Q: What does GGA-PBEsol give for Ca₄PCl₅ (space group #12)?
A: The ρ_calc is 2.288 g/cm3, the mean nearest-neighbour (NN) spacing is 2.760 Å, the unit-cell parameter a is 17.34 Å, the cell length b is 4.058 Å, the lattice parameter c is 7.919 Å and the β angle of the conventional unit cell is 106.2 °.

Task: estimate the GGA-PBEsol result for AgMg₂AlSe₄ (space group #121).
Answer: elastic constant C33 63.53 GPa, elastic constant C44 22.06 GPa, polycrystalline Poisson's ratio ν (Hill average) 0.363, longitudinal sound velocity v_l (polycrystalline) 4.263 km s⁻¹, transverse elastic wave velocity in the polycrystal 1.979 km s⁻¹ and Debye temperature from elastic constants 226.7 K